First-principles data

BaSrInGaO5 (Cm) was studied in HSE06 (remark: doubtful: it includes the strain energy of another functional's geometry), where its mixing energy relative to Ba<sub>2</sub>InGaO<sub>5</sub> and Sr<sub>2</sub>InGaO<sub>5</sub> in the Ima2 structure equals 10.01 meV atom⁻¹.
Within GGA-PBEsol, ordered Ba<sub>0.5</sub>Sr<sub>1.5</sub>InGaO<sub>5</sub> (P1, No. 1) is found to have a mixing energy relative to Ba<sub>2</sub>InGaO<sub>5</sub> and Sr<sub>2</sub>InGaO<sub>5</sub> in the Ima2 structure of 2.144 meV atom⁻¹.